tetragonal (P42/nmc) ZrO2 with Fe on 12.5% of the cation sites and compensating vacancies on 3.12% of the O sites, stress-free, one quasi-random Zr28Fe4O62 cell
functional: HSE06
remark: the same calculation in r2SCAN+rVV10 missed its lab check; the tetragonal cell is distorted, and is tetragonal only on average
one third of the trace of the static dielectric tensor at fixed strain: 28.6
smallest principal component of the clamped static dielectric tensor: 24.0
middle principal static relative permittivity at fixed strain: 29.6
largest principal static dielectric constant at fixed strain: 32.4

NiSi in Pnma, orthorhombic, Mn interstitial migration, lattice parameters b < a < c
functional: RPBE on r2SCAN geometries
remark: not checked against measurements
activation energy for migration in the [010] direction: 2.32 eV
in-plane migration barrier, (100) plane: 2.59 eV
upper bound on the barrier to 3D long-range migration, Em: 2.69 eV
dissolution energy of Mn at the rate-limiting saddle point (reference: bulk manganese): 3.34 eV
E_int − E_min, with E_int for the true interstitial and E_min for the lowest-energy form, on a host site: 1.11 eV
direct interstitial hopping barrier (no intermediate substitutional configuration): 1.48 eV

the reaction MoBr4* → MoBr3* + Br* on Mo/Si-terminated tetragonal MoSi2(110)
functional: rev-vdW-DF2
remark: this method missed its lab check
intrinsic activation energy of the surface step, from the adsorbed reactant: 0.54 eV
apparent activation energy relative to the gas-phase reactant: -4.92 eV

a shorted capacitor of wurtzite Al0.75Sc0.25N (0001) between C-ended TaC(111) electrodes, 8 cation planes thick, ordered alloy with zigzag chains of the rarer cation, rock-salt TaC strained to fit the film, abrupt single-domain model, at the interface that the polarization points toward
functional: r2SCAN+rVV10
remark: not checked against measurements
areal density of Al(film)–C(electrode) contacts: 8.4 per nm²
closest Al(film)···C(electrode) contact: 2.04 angstrom
mean contact distance d(Al_film–C_electrode): 2.04 angstrom
areal density of Sc(film)–C(electrode) contacts: 2.8 per nm²
closest Sc(film)···C(electrode) contact: 2.19 angstrom
mean contact distance d(Sc_film–C_electrode): 2.19 angstrom